Relaxed structures from a DFT study of interstitial O near the interface of SiO2 on Si(001) (model 2)

They can include metastable forms and reference structures, such as a clean host or a free molecule. Learned potentials proposed many of the starting structures, and made any amorphous part.

A periodic cell (H6O85Si167, charge -2), relaxed in r2SCAN:
258
Lattice="12.1738 0 0 0 12.1738 0 0.0833 -0.0539 29.9199" pbc="T T T"
H 12.084 8.155 0.036
Si 9.053 6.941 0.224
Si 7.023 10.746 0.542
O 7.842 7.942 0.645
Si 4.088 5.233 0.667
Si 0.928 0.408 0.818
O 8.559 5.563 0.912
O 3.826 6.784 1.044
H 3.508 1.237 1.062
Si 10.056 3.011 1.081
Si 11.148 7.744 1.098
O 2.035 11.414 1.123
Si 4.896 1.753 1.207
Si 0.017 4.094 1.221
Si 10.907 11.641 1.248
Si 7.306 8.84 1.941
O 2.972 9.094 1.854
Si 6.13 0.048 2.212
Si 8.72 4.581 2.225
Si 1.129 2.327 2.296
Si 4.721 3.747 2.365
Si 3.525 7.648 2.405
Si 2.5 10.555 2.442
Si 9.908 1.15 2.463
Si 12.047 6.061 2.466
Si 10.981 9.654 2.455
Si 6.726 4.262 3.521
Si 5.575 7.998 3.488
Si 7.919 0.655 3.621
Si 9.018 9.182 3.609
Si 4.333 11.493 3.608
Si 2.95 2.99 3.681
Si 1.791 6.671 3.704
Si 10.253 5.452 3.805
Si 0.626 10.215 3.818
Si 11.63 1.808 3.867
Si 6.108 6.119 4.87
Si 3.667 1.155 4.973
Si 7.292 2.471 4.972
Si 2.384 4.83 5.045
Si 9.636 7.34 5.03
Si 4.925 9.705 5
Si 8.482 10.987 5.004
Si 10.949 3.653 5.15
Si 0.038 12.1 5.122
Si 1.206 8.426 5.165
Si 5.478 1.822 6.346
Si 4.281 5.477 6.301
Si 1.88 0.558 6.414
Si 9.09 3.022 6.415
Si 7.843 6.693 6.379
Si 11.489 7.866 6.43
Si 3.091 9.092 6.396
Si 6.692 10.354 6.389
Si 10.325 11.527 6.399
Si 0.602 4.262 6.477
Si 6.09 0.003 7.734
Si 9.72 1.185 7.749
Si 4.871 3.653 7.711
Si 8.485 4.868 7.747
Si 3.666 7.265 7.74
Si 7.267 8.521 7.747
Si 1.234 2.392 7.765
Si 12.138 6.078 7.817
Si 10.926 9.708 7.766
Si 2.47 10.914 7.771
Si 7.911 0.571 9.109
Si 11.561 1.771 9.103
Si 3.059 3.026 9.106
Si 6.677 4.245 9.119
Si 10.3 5.454 9.138
Si 1.829 6.707 9.122
Si 5.455 7.912 9.121
Si 9.091 9.112 9.11
Si 0.606 10.305 9.093
Si 4.286 11.564 9.117
Si 2.442 4.863 10.45
Si 3.661 1.198 10.489
Si 7.279 2.382 10.459
Si 10.916 3.594 10.453
Si 6.088 6.095 10.47
Si 9.708 7.312 10.48
Si 1.228 8.526 10.509
Si 4.866 9.748 10.487
Si 8.516 10.934 10.488
Si 12.163 12.104 10.465
Si 1.827 0.5 11.811
Si 9.098 2.959 11.822
Si 0.587 4.237 11.758
Si 4.27 5.47 11.819
Si 11.529 7.942 11.832
Si 6.687 10.358 11.846
Si 5.481 1.798 11.873
Si 7.898 6.726 11.854
Si 3.051 9.166 11.877
Si 10.353 11.499 11.859
Si 1.177 2.359 13.037
Si 8.471 4.824 13.107
Si 12.103 6.067 13.086
Si 9.688 1.122 13.21
Si 4.897 3.66 13.197
Si 3.707 7.317 13.16
Si 7.351 8.594 13.231
Si 11 9.732 13.308
Si 2.433 10.937 13.341
Si 6.024 12.126 13.262
Si 1.764 6.756 14.343
Si 11.578 1.779 14.443
Si 2.998 2.918 14.36
Si 10.276 5.423 14.442
Si 7.848 0.516 14.61
Si 6.722 4.302 14.587
Si 5.537 7.934 14.551
Si 9.168 9.184 14.682
Si 0.617 10.34 14.776
Si 4.263 11.513 14.753
Si 2.343 4.833 15.466
Si 10.933 3.586 15.77
Si 9.526 7.153 15.84
Si 3.65 1.303 15.946
Si 7.373 2.445 15.865
Si 6.51 6.266 15.928
Si 12.159 0.149 16.025
Si 1.224 8.35 15.997
O 3.832 5.172 16.092
Si 4.88 9.594 16.11
Si 8.503 10.981 16.157
O 8.027 6.718 16.488
Si 0.566 4.458 16.936
Si 11.56 7.303 17.132
Si 10.104 0.283 17.248
Si 5.54 2.003 17.21
Si 9.325 2.597 17.183
Si 4.521 6.142 17.248
Si 3.292 8.245 17.317
Si 1.803 0.935 17.351
Si 6.768 9.94 17.539
O 12.156 5.853 17.614
O 5.974 0.816 18.234
O 5.321 3.298 18.183
H 2.189 11.994 18.253
Si 1.486 3.035 18.503
O 9.124 3.382 18.648
O 11.345 8.066 18.551
Si 4.343 4.422 18.814
O 3.033 8.559 18.93
O 2.892 3.712 19.026
Si 6.025 11.583 19.005
O 9.913 10.157 19.192
Si 7.28 8.378 19.357
Si 10.493 11.656 19.396
O 6.261 7.088 19.523
O 8.838 7.843 19.471
Si 10.252 8.636 19.565
O 4.545 11.321 19.636
O 0.527 2.959 19.818
O 12.065 11.672 19.861
Si 8.915 3.216 20.244
O 4.921 4.878 20.264
O 7.068 11.708 20.251
O 7.902 1.992 20.525
Si 2.963 8.329 20.527
H 7.03 9.183 20.578
O 9.655 0.072 20.662
Si 5.409 6.354 20.717
O 2.343 0.015 20.806
O 10.335 2.888 20.944
Si 8.124 0.47 21.023
O 8.271 4.51 20.992
O 4.093 7.261 21.028
O 1.463 7.896 20.961
O 10.989 8.657 20.999
Si 3.669 11.258 20.983
Si 11.917 2.752 21.2
Si 0.763 12.094 21.168
O 3.255 9.728 21.274
Si 12.213 7.898 21.732
O 0.181 1.302 21.767
O 11.726 6.36 21.815
O 6.377 6.048 21.991
O 4.571 11.742 22.227
O 0.127 3.833 22.324
Si 7.379 4.806 22.326
O 0.667 10.964 22.295
H 7.934 0.34 22.47
O 6.604 3.441 22.76
Si 12.033 5.278 22.962
O 0.138 8.615 23.195
O 8.294 5.22 23.603
Si 0.064 10.195 23.562
O 1.187 5.784 23.71
Si 4.614 0.022 23.77
O 4.987 1.587 23.759
O 10.725 10.736 23.781
Si 6.14 2.651 24.098
O 10.855 5.307 24.053
O 3.157 11.928 24.424
Si 9.464 4.781 24.638
O 5.723 11.4 24.617
O 9.591 3.166 24.731
O 7.364 1.852 24.81
O 8.217 10.643 24.753
O 6.339 8.878 24.94
O 0.98 10.496 24.871
O 3.265 5.209 25.004
O 5.628 6.351 24.956
Si 9.739 11.085 25.017
O 5.523 3.743 25.104
O 9.689 0.528 25.222
Si 1.682 5.398 25.185
Si 6.74 10.391 25.342
Si 8.863 1.908 25.438
Si 4.767 5.096 25.509
Si 2.402 10.982 25.491
O 1.003 3.97 25.59
Si 6.069 7.603 25.879
O 3.33 9.709 25.865
O 9.224 5.44 26.097
O 1.308 6.616 26.189
O 10.312 10.158 26.208
O 2.933 2.479 26.581
O 7.405 7.245 26.712
O 0.473 1.55 26.794
Si 1.387 2.913 26.769
O 4.875 7.915 26.922
O 2.166 11.752 26.887
O 8.782 2.224 27.013
O 6.687 10.533 26.968
O 4.739 5.171 27.121
H 3.632 2.653 27.222
Si 8.29 6.021 27.289
Si 3.747 9.006 27.276
O 12.033 8.501 27.476
Si 1.107 7.43 27.584
Si 11.132 9.868 27.563
Si 0.909 0.229 27.667
O 7.305 4.817 27.762
O 12.009 11.209 27.817
O 2.44 8.303 27.914
O 5.432 2.921 28.075
O 1.104 3.702 28.13
O 5.529 0.303 28.232
Si 5.772 4.512 28.165
O 4.429 10.07 28.297
Si 5.854 10.875 28.356
O 9.268 0.138 28.478
Si 8.884 1.712 28.532
O 9.161 6.591 28.526
O 0.931 6.28 28.722
O 10.006 9.783 28.744
Si 5.868 1.675 29.041
O 1.266 0.744 29.158
O 7.463 1.839 29.283
Si 1.302 4.782 29.301
O 9.9 2.634 29.378
O 5.486 5.13 29.617
Si 9.389 11.086 29.583
O 2.885 4.705 29.708

A periodic cell (H6O85Si167), relaxed in r2SCAN:
258
Lattice="12.1738 0 0 0 12.1738 0 0.0833 -0.0539 29.9199" pbc="T T T"
H 12.122 8.171 0.045
Si 9.071 6.94 0.197
Si 7.041 10.74 0.533
O 7.849 7.922 0.643
Si 4.109 5.231 0.655
Si 0.941 0.404 0.812
O 8.606 5.566 0.917
O 3.851 6.781 1.043
H 3.535 1.221 1.095
Si 10.071 3.001 1.088
Si 11.164 7.746 1.08
O 2.049 11.413 1.126
Si 4.92 1.75 1.204
Si 0.033 4.088 1.214
Si 10.917 11.637 1.25
Si 7.317 8.827 1.924
O 2.985 9.086 1.867
Si 6.152 0.043 2.201
Si 8.736 4.58 2.221
Si 1.139 2.325 2.293
Si 4.739 3.745 2.359
Si 3.537 7.636 2.399
Si 2.515 10.551 2.437
Si 9.925 1.139 2.474
Si 12.055 6.059 2.454
Si 10.993 9.645 2.452
Si 6.74 4.259 3.522
Si 5.585 7.985 3.489
Si 7.932 0.648 3.624
Si 9.03 9.169 3.602
Si 4.356 11.481 3.598
Si 2.962 2.991 3.672
Si 1.795 6.664 3.694
Si 10.273 5.446 3.811
Si 0.638 10.207 3.811
Si 11.651 1.798 3.866
Si 6.127 6.113 4.882
Si 3.68 1.145 4.963
Si 7.31 2.463 4.977
Si 2.39 4.825 5.04
Si 9.635 7.337 5.033
Si 4.936 9.698 5.001
Si 8.485 10.971 4.998
Si 10.973 3.641 5.145
Si 0.048 12.087 5.113
Si 1.219 8.417 5.156
Si 5.491 1.808 6.336
Si 4.289 5.464 6.296
Si 1.894 0.542 6.401
Si 9.115 3.017 6.41
Si 7.851 6.692 6.392
Si 11.498 7.871 6.42
Si 3.101 9.08 6.389
Si 6.701 10.342 6.392
Si 10.331 11.509 6.377
Si 0.616 4.253 6.475
Si 6.093 -0.009 7.731
Si 9.729 1.158 7.728
Si 4.882 3.637 7.695
Si 8.504 4.86 7.744
Si 3.678 7.259 7.732
Si 1.245 2.373 7.752
Si 12.139 6.073 7.804
Si 7.274 8.518 7.763
Si 10.933 9.709 7.769
Si 2.479 10.902 7.764
Si 7.924 0.559 9.098
Si 11.57 1.729 9.079
Si 3.068 3.006 9.091
Si 6.692 4.229 9.096
Si 10.315 5.45 9.144
Si 1.831 6.702 9.104
Si 5.455 7.908 9.126
Si 9.107 9.103 9.12
Si 0.616 10.312 9.103
Si 4.286 11.552 9.113
Si 7.284 2.371 10.44
Si 10.913 3.544 10.402
Si 2.445 4.849 10.413
Si 6.111 6.079 10.442
Si 3.656 1.179 10.488
Si 9.732 7.309 10.496
Si 1.221 8.518 10.497
Si 4.854 9.745 10.497
Si 8.53 10.928 10.492
Si 12.186 12.108 10.504
Si 0.587 4.162 11.681
Si 5.487 1.768 11.843
Si 9.101 2.95 11.795
Si 4.29 5.443 11.766
Si 7.904 6.721 11.842
Si 6.69 10.358 11.833
Si 1.848 0.526 11.878
Si 11.557 7.928 11.865
Si 3.022 9.171 11.876
Si 10.367 11.48 11.885
Si 12.094 5.952 12.999
Si 1.247 2.425 13.11
Si 4.911 3.633 13.144
Si 8.486 4.818 13.084
Si 3.712 7.292 13.082
Si 9.701 1.135 13.198
Si 7.34 8.594 13.212
Si 6.033 12.116 13.255
Si 10.999 9.715 13.368
Si 2.401 10.92 13.387
Si 1.833 6.481 14.182
Si 11.567 1.882 14.418
Si 10.263 5.451 14.433
Si 3.106 2.977 14.463
Si 6.721 4.266 14.519
Si 5.501 7.95 14.493
Si 7.861 0.526 14.595
Si 9.118 9.177 14.702
Si 4.266 11.484 14.738
Si 0.543 10.486 14.868
O 1.13 7.655 15.069
Si 2.584 4.897 15.66
Si 7.386 2.452 15.85
Si 10.94 3.655 15.771
Si 6.328 6.207 15.806
Si 9.38 7.127 15.849
Si 3.673 1.255 15.949
Si 12.113 0.287 16.001
Si 4.838 9.564 16.093
Si 8.484 10.999 16.157
O 7.852 6.645 16.409
Si 0.966 8.652 16.361
Si 0.614 4.525 16.899
Si 4.171 6.084 17.008
Si 10.085 0.318 17.24
Si 5.545 2.016 17.192
Si 9.337 2.628 17.183
Si 1.783 0.973 17.324
Si 11.316 7.312 17.33
Si 3.186 8.304 17.366
O 0.054 5.964 17.474
Si 6.704 10.002 17.521
O 5.267 3.393 18.013
H 2.105 12.011 18.228
O 5.99 0.934 18.315
Si 1.443 3.056 18.487
O 9.14 3.379 18.654
Si 4.236 4.453 18.676
O 10.762 7.493 18.848
O 10.355 10.059 18.909
O 2.863 3.662 19.034
O 3.17 8.589 18.987
Si 5.992 11.649 18.996
Si 10.613 11.612 19.324
O 6.281 7.116 19.533
Si 7.023 8.582 19.491
O 4.518 11.393 19.628
Si 10.147 8.684 19.727
O 0.464 2.935 19.771
O 12.147 11.802 19.849
O 8.576 8.431 19.982
O 4.862 4.955 20.08
Si 8.929 3.157 20.248
O 7.071 11.65 20.212
O 7.981 1.877 20.482
H 6.313 9.332 20.549
Si 3.012 8.368 20.583
O 9.66 11.994 20.587
Si 5.392 6.355 20.679
O 2.385 0.074 20.859
O 1.482 7.966 20.942
Si 8.178 0.353 20.984
O 10.334 2.825 20.966
O 8.255 4.436 20.98
Si 3.701 11.305 21.014
O 4.107 7.272 21.085
O 11.043 8.812 21.058
Si 0.804 -0.012 21.203
Si 11.923 2.774 21.2
O 3.293 9.774 21.313
O 0.235 1.365 21.821
O 11.729 6.457 21.818
Si 0.075 7.982 21.754
O 6.327 5.952 21.945
O 0.13 3.923 22.245
O 4.637 11.773 22.237
Si 7.357 4.746 22.307
O 0.669 11.01 22.301
H 8.013 0.232 22.435
O 6.603 3.373 22.742
Si 12.023 5.341 22.937
O 0.212 8.662 23.226
O 8.262 5.189 23.58
Si 0.083 10.242 23.579
O 1.172 5.811 23.715
Si 4.634 0.025 23.791
O 4.971 1.594 23.82
O 10.732 10.748 23.786
O 10.827 5.325 24.005
Si 6.147 2.64 24.115
O 3.17 11.907 24.414
Si 9.452 4.78 24.608
O 9.601 3.168 24.722
O 5.739 11.411 24.651
O 7.374 1.846 24.828
O 8.232 10.644 24.774
O 5.609 6.371 24.947
O 6.343 8.887 24.948
O 0.973 10.553 24.901
O 3.261 5.186 24.991
Si 9.754 11.093 25.027
O 5.56 3.769 25.098
O 9.705 0.534 25.238
Si 1.679 5.397 25.178
Si 8.878 1.914 25.439
Si 6.756 10.393 25.357
Si 4.766 5.103 25.494
Si 2.414 10.994 25.505
O 0.987 3.974 25.585
Si 6.064 7.609 25.878
O 3.319 9.708 25.885
O 9.219 5.445 26.068
O 1.327 6.607 26.202
O 10.334 10.169 26.218
O 2.93 2.475 26.548
O 7.399 7.241 26.711
O 0.472 1.549 26.801
Si 1.388 2.911 26.751
O 4.88 7.918 26.934
O 2.197 11.774 26.902
O 8.805 2.238 27.018
O 6.704 10.525 26.989
O 4.74 5.169 27.112
H 3.632 2.65 27.185
Si 8.292 6.016 27.265
Si 3.748 9.001 27.289
O 12.046 8.493 27.486
Si 1.121 7.423 27.588
Si 11.157 9.866 27.564
Si 0.926 0.234 27.668
O 7.315 4.81 27.754
O 12.039 11.201 27.841
O 2.45 8.293 27.939
O 5.441 2.916 28.068
O 1.131 3.695 28.126
Si 5.78 4.509 28.144
O 5.531 0.293 28.25
O 4.433 10.062 28.317
Si 5.854 10.865 28.356
O 9.292 0.145 28.483
Si 8.895 1.717 28.528
O 9.168 6.581 28.511
O 0.939 6.275 28.735
O 10.03 9.781 28.752
Si 5.88 1.674 29.029
O 1.276 0.754 29.165
O 7.473 1.827 29.285
Si 1.318 4.776 29.289
O 9.9 2.635 29.397
O 5.5 5.118 29.606
Si 9.407 11.085 29.571
O 2.893 4.692 29.732

A periodic cell (H6O85Si167), relaxed in r2SCAN:
258
Lattice="12.1738 0 0 0 12.1738 0 0.0833 -0.0539 29.9199" pbc="T T T"
H 12.119 8.174 0.053
Si 9.068 6.954 0.212
Si 7.026 10.748 0.533
Si 4.099 5.241 0.663
O 7.847 7.936 0.656
Si 0.93 0.408 0.812
O 8.598 5.578 0.924
O 3.839 6.79 1.05
H 3.523 1.227 1.101
Si 10.06 3.008 1.085
Si 11.162 7.755 1.092
O 2.038 11.419 1.136
Si 4.907 1.757 1.212
Si 0.023 4.098 1.215
Si 10.906 11.644 1.253
Si 7.308 8.842 1.933
O 2.975 9.096 1.877
Si 6.141 0.05 2.206
Si 8.726 4.585 2.222
Si 1.127 2.333 2.294
Si 4.727 3.753 2.366
Si 3.527 7.645 2.407
Si 2.505 10.561 2.448
Si 9.915 1.149 2.475
Si 12.048 6.065 2.463
Si 10.987 9.656 2.461
Si 6.73 4.267 3.525
Si 5.577 7.995 3.494
Si 7.922 0.657 3.628
Si 9.024 9.184 3.612
Si 4.345 11.492 3.607
Si 2.949 2.999 3.677
Si 1.788 6.672 3.702
Si 10.263 5.449 3.813
Si 0.629 10.22 3.824
Si 11.64 1.807 3.87
Si 6.117 6.121 4.885
Si 3.669 1.157 4.972
Si 7.297 2.472 4.982
Si 2.382 4.833 5.047
Si 9.625 7.34 5.032
Si 4.927 9.708 5.006
Si 8.482 10.987 5.01
Si 0.04 12.101 5.125
Si 10.961 3.648 5.153
Si 1.212 8.426 5.164
Si 5.479 1.822 6.346
Si 4.282 5.473 6.302
Si 1.885 0.557 6.415
Si 9.098 3.026 6.418
Si 7.841 6.698 6.393
Si 11.486 7.872 6.418
Si 3.095 9.088 6.398
Si 6.692 10.354 6.395
Si 10.325 11.53 6.396
Si 0.607 4.264 6.481
Si 6.087 0.003 7.735
Si 4.873 3.652 7.71
Si 3.67 7.264 7.74
Si 9.723 1.183 7.753
Si 1.238 2.393 7.766
Si 8.483 4.868 7.752
Si 12.129 6.081 7.813
Si 7.261 8.524 7.757
Si 10.919 9.707 7.764
Si 2.476 10.913 7.77
Si 7.91 0.575 9.111
Si 11.566 1.772 9.106
Si 3.059 3.027 9.108
Si 6.677 4.244 9.121
Si 10.297 5.457 9.141
Si 1.824 6.704 9.115
Si 5.452 7.91 9.13
Si 9.087 9.114 9.112
Si 0.606 10.302 9.088
Si 4.286 11.564 9.121
Si 2.435 4.862 10.448
Si 3.662 1.198 10.49
Si 7.276 2.384 10.462
Si 10.913 3.595 10.45
Si 6.086 6.092 10.475
Si 9.699 7.313 10.476
Si 1.223 8.524 10.503
Si 4.86 9.747 10.494
Si 8.513 10.933 10.492
Si 12.167 12.101 10.465
Si 1.83 0.504 11.814
Si 9.094 2.961 11.823
Si 0.581 4.236 11.755
Si 4.263 5.47 11.817
Si 11.521 7.941 11.824
Si 6.683 10.358 11.85
Si 5.478 1.801 11.873
Si 7.895 6.724 11.855
Si 3.044 9.165 11.88
Si 10.355 11.501 11.861
Si 1.17 2.361 13.038
Si 8.466 4.823 13.112
Si 12.092 6.066 13.082
Si 9.685 1.125 13.21
Si 4.888 3.662 13.194
Si 3.699 7.315 13.159
Si 7.343 8.591 13.232
Si 10.995 9.728 13.31
Si 2.427 10.937 13.346
Si 6.023 12.128 13.259
Si 1.751 6.757 14.334
Si 11.572 1.779 14.443
Si 2.991 2.921 14.359
Si 10.274 5.419 14.442
Si 5.526 7.936 14.55
Si 7.848 0.515 14.605
Si 6.713 4.301 14.586
Si 9.155 9.186 14.681
Si 4.262 11.517 14.749
Si 0.611 10.343 14.779
Si 2.334 4.836 15.462
Si 10.932 3.585 15.77
Si 9.519 7.156 15.834
Si 3.64 1.305 15.943
Si 7.372 2.444 15.861
Si 6.498 6.266 15.929
Si 12.148 0.149 16.024
Si 1.216 8.345 15.993
O 3.828 5.202 16.057
Si 4.871 9.595 16.109
Si 8.493 10.982 16.158
O 8.019 6.716 16.466
Si 0.564 4.457 16.942
Si 11.549 7.306 17.134
Si 5.535 2.005 17.204
Si 9.321 2.598 17.186
Si 4.503 6.144 17.246
Si 10.096 0.275 17.255
Si 1.795 0.93 17.349
Si 3.278 8.258 17.326
Si 6.759 9.944 17.541
O 12.146 5.855 17.602
O 5.959 0.814 18.218
O 5.323 3.314 18.154
H 2.17 11.974 18.238
Si 1.481 3.029 18.512
O 11.335 8.079 18.541
O 9.122 3.387 18.639
Si 4.338 4.419 18.811
O 3.027 8.569 18.93
O 2.894 3.698 19.011
Si 6.011 11.588 19.009
O 9.893 10.155 19.19
O 8.828 7.836 19.446
Si 7.271 8.37 19.356
Si 10.48 11.649 19.411
O 6.241 7.091 19.509
Si 10.239 8.634 19.564
O 4.532 11.322 19.63
O 0.522 2.949 19.818
O 12.054 11.669 19.857
Si 8.91 3.22 20.242
O 7.061 11.713 20.242
O 4.916 4.878 20.253
O 7.894 1.994 20.504
Si 2.953 8.334 20.534
H 7.03 9.187 20.569
O 9.642 0.072 20.667
Si 5.4 6.355 20.717
O 2.331 0.01 20.793
O 10.33 2.885 20.932
Si 8.111 0.479 21.023
O 8.266 4.514 20.987
O 4.08 7.256 21.019
O 1.45 7.908 20.951
O 10.974 8.648 20.994
Si 3.661 11.261 20.985
Si 11.91 2.747 21.204
Si 0.754 12.088 21.169
O 3.257 9.729 21.276
Si 12.204 7.896 21.732
O 0.17 1.296 21.766
O 11.73 6.355 21.809
O 6.374 6.052 21.982
O 4.565 11.754 22.222
O 0.122 3.83 22.322
Si 7.378 4.81 22.326
O 0.66 10.955 22.291
H 7.912 0.355 22.469
O 6.602 3.446 22.76
Si 12.034 5.277 22.961
O 0.125 8.613 23.194
O 8.295 5.226 23.598
Si 12.233 10.193 23.564
O 1.19 5.778 23.707
Si 4.61 0.029 23.768
O 4.984 1.593 23.759
O 10.723 10.739 23.788
Si 6.138 2.655 24.099
O 10.857 5.31 24.052
O 3.153 11.929 24.422
Si 9.465 4.788 24.634
O 5.72 11.405 24.615
O 9.589 3.173 24.737
O 7.362 1.855 24.812
O 8.216 10.65 24.762
O 6.338 8.884 24.945
O 0.979 10.491 24.871
O 3.264 5.209 25.018
O 5.629 6.355 24.958
Si 9.739 11.093 25.022
O 5.524 3.745 25.111
O 9.69 0.535 25.232
Si 1.679 5.396 25.185
Si 6.737 10.399 25.34
Si 8.86 1.914 25.438
Si 4.769 5.1 25.51
Si 2.401 10.981 25.487
O 0.999 3.969 25.596
Si 6.068 7.607 25.88
O 3.333 9.713 25.868
O 9.226 5.45 26.094
O 1.298 6.612 26.191
O 10.312 10.171 26.219
O 2.926 2.456 26.581
O 7.402 7.251 26.72
O 0.463 1.55 26.806
Si 1.386 2.908 26.766
O 4.875 7.916 26.928
O 2.16 11.749 26.886
O 8.774 2.229 27.019
O 6.679 10.544 26.971
O 4.748 5.174 27.126
H 3.631 2.661 27.204
Si 8.294 6.029 27.282
Si 3.744 9.003 27.275
O 12.029 8.499 27.487
Si 1.106 7.429 27.58
Si 11.135 9.868 27.565
Si 0.909 0.227 27.666
O 7.32 4.823 27.776
O 12.01 11.207 27.844
O 2.438 8.3 27.915
O 5.444 2.926 28.082
O 1.121 3.697 28.136
Si 5.784 4.518 28.163
O 5.514 0.301 28.255
O 4.423 10.063 28.309
Si 5.839 10.874 28.348
O 9.283 0.146 28.486
Si 8.881 1.716 28.531
O 9.169 6.6 28.524
O 0.935 6.283 28.73
O 10.011 9.781 28.756
Si 5.871 1.678 29.04
O 1.271 0.744 29.162
O 7.465 1.82 29.299
Si 1.311 4.786 29.292
O 9.888 2.64 29.393
O 5.497 5.129 29.622
Si 9.394 11.088 29.576
O 2.887 4.702 29.732
